Computed values

r²SCAN gives SnCsI3 (Cmmm) a m_h* along the heaviest direction of 0.534 m0 and a splitting between the top two valence bands at the VBM of 0.67 eV. r2SCAN+rVV10 gives Tl5Se2Cl (I4/mcm) a m_h* along the heaviest direction of 0.32 m0, a splitting between the top two valence bands at the VBM of 0.32 eV, a smallest vertical gap to the next band up among states near the conduction band edge of 0.49 eV, a minimum splitting between the top two valence bands near the VBM of 0.27 eV and a heavier-carrier mean m* of 0.27 m0. r²SCAN predicts that AuAgLu2O4 (P2/m) has a m_h* along the heaviest direction of 1.45 m0, a splitting between the top two valence bands at the VBM of 0.01 eV, a smallest vertical gap to the next band up among states near the conduction band edge of 0.81 eV and a minimum splitting between the top two valence bands near the VBM of 0.00 eV. r²SCAN predicts that LiAgPdCl6 (P312) has a m_h* along the heaviest direction of 1.05 m0, a splitting between the top two valence bands at the VBM of 0.66 eV, a highest conduction- or valence-band effective mass m* in any direction of 1.05 m0 and a max(m*_DOS,e, m*_DOS,h) of 1.50 m0.